Si replacing Sc at the Σ3 (112) symmetric tilt boundary about [1-10] in Cu3Au-type Al3Sc, substituting on the most compressed Sc site, one solute atom per 1.64 nm² | r²SCAN (remark: not checked against measurements) | energy of the segregated solute minus that of the solute on a substitutional site in bulk Al3Sc -0.71 eV